Simulation summary

hybrid DFT (HSE06) gives a Mg interstitial (Mgᵢ) in α-AlF₃ a closest magnesium–fluorine distance, charge state +2 of 1.98 Å.